Computed values

We ran PBEsol on Sn2Ge3S2Te3 in Cm and found that its volume is 25 Å³ per atom.

When RhAl3 in Pm-3m is calculated with PBEsol, the lattice constant a is 3.841 Å.

When InSbSeTe2 in R3m, No. 160 is calculated with MACE-MPA-0+D3(BJ) (machine-learned potential), the elastic constant C44 is 16.14 GPa.

When Sb7AsS12 in Pm, No. 6 is calculated with GLLB-SC (remark: doubtful), the hole mass (harmonic mean over directions) is 0.812 m_e.

We ran PBEsol on CsRbSnI4Br2 in I-4m2, No. 119 and found that its density is 4.638 g/cm³, its mean distance to the nearest neighbour is 3.032 Å, its lattice constant a is 8.066 Å, its lattice constant c is 11.06 Å, its mean distance from I to its nearest neighbour is 2.856 Å and its mean distance from Br to its nearest neighbour is 2.639 Å.

When the (010) surface of InSc2BN4 in Cm (3.4 Å film) is calculated with HSEsol (remark: doubtful: the cells may differ in a second way, such as a distortion that only some of them made, so their differences needn't come from the stated change), the calculated smallest direct gap is 2.955 eV.

When a neutral hafnium monovacancy (VHf) in ZrHfN2 in P4/mmm, No. 123 (periodic cell with 32 atoms) is calculated with PBEsol, the density of states within about 0.4 eV of the Fermi level is 0.295 states/eV per atom.

We ran MACE-MPA-0+D3(BJ) (machine-learned potential) on a 2D slab of Zn2GeP2Cl2 in C2, No. 5 (thickness of 2 layers) and found that its cleavage energy is 0.4 J/m².

When BaSrCd2As4O14 in P1 is calculated with PBE (remark: doubtful: it includes the strain energy of another functional's geometry), the energy of mixing from BaCdAs2O7 and SrCdAs2O7 in the P-1 structure is 3.528 meV/atom.

We ran PBE on a neutral tin monovacancy (VSn) in SnPbSi6 in R3m, No. 160 (vs. pure elements, 32 atoms/cell) and found that its formation energy is 1.5 eV.

When a sheet of rhombohedral Bi2Se3 in R-3m (2 layers) is calculated with PBEsol+D3(BJ), the electron effective mass is 0.10 electron masses.

We ran PBE+D4 on MgCd2Zn3O6 in C2 and found that its electron effective mass is 0.12 electron masses.

We ran LDA on Pb4SnS5(010) in Immm, No. 71 (t_film = 5.8 Å) and found that its surface energy is 0.2 J/m².

We ran revPBE+D3 on AlGa3C2O2 in Pm (remark: doubtful: it includes the strain energy of another functional's geometry) and found that its formation energy is -0.6 eV per atom.

We ran r2SCAN on Mg2Cd4Zn4TeS9 in R3m, No. 160 (mid pair) and found that its lattice constant a is 8.062 Å, its lattice constant c is 49.73 Å and its shortest distance between the two Te atoms is 5.628 Å.

In the lab, bulk BN (hexagonal, P63/mmc) shows a band gap of 5.96 eV (quasi-direct). We ran HSE06@PBE on wurtzite BN(11-20) (t_film = 12.7 Å) and found that its calculated band gap is 5.4 eV.